crystal  symmetry  case  functional  specific surface energy [J m⁻²]
BiMoO4  Cmcm  (131) surface  r²SCAN  0.98